compound	space group	case	functional	50% thermal conductivity accumulation frequency [cm⁻¹]	90% thermal conductivity accumulation frequency [cm⁻¹]
Sr2Mn3(HPO4)2(PO4)2	P2_1/c	evaluated at temperature T = 300 K	r²SCAN+U	48	237